DFT results

At the r2SCAN level, Ni located at the Σ7 (0001) twist grain boundary of hcp Ru (one solute atom per 1.33 nm²) (remark: this method missed its lab check) shows a segregation energy from a substitutional site in bulk Ru (negative if bound) (most stable site) of -0.38 eV.

At the r2SCAN level, chromium segregated at the Ru(0001)∥Si-terminated 3C-SiC(111) coincidence interface (substituting on the most open Ru site, one solute atom per 0.76 nm², matched at 4:3 surface cells, rotated by 30°, SiC strained by 1.4% and 1.4%) (remark: not checked against measurements; an idealized interface, with no sites tried inside the SiC) shows a segregation energy from a substitutional site in bulk Ru (negative if bound) of -0.38 eV.

According to r2SCAN, Ti at the coincidence boundary between Ru (0001) and WC-prototype TaN (0001) terminated by N (substituting for Ru 0.4 Å from the interface plane, one solute atom per 1.01 nm², matched at 16:13 surface cells, rotated by 13.9°, TaN strained by 2.2% and 2.2%) (remark: not checked against measurements; an idealized interface, with no sites tried inside the TaN) has a segregation energy from a substitutional site in bulk Ru (negative if bound) of -2.27 eV.

According to r2SCAN, Mg at the coincidence interface of Ru(0001) with Ti-terminated TiN(111) (substituting on the most compressed Ru site, one solute atom per 1.01 nm², matched at 16:13 surface cells, rotated by 13.9°, TiN strained by 0.3% and 0.3%) (remark: not checked against measurements; an idealized interface, with no sites tried inside the TiN) has a segregation energy from a substitutional site in bulk Ru (negative if bound) of -0.23 eV.

According to r2SCAN, Hf at the coincidence-site interface formed by Ru(0001) and low (α) quartz SiO2(0001) with O termination (one solute atom per 0.82 nm², matched at 13:4 surface cells, rotated by 13.9°, SiO2 strained by -0.9% and -0.9%) (remark: not checked against measurements; an idealized interface, with no sites tried inside the SiO2) has a segregation energy from a substitutional site in bulk Ru (negative if bound) (most stable site) of -3.96 eV.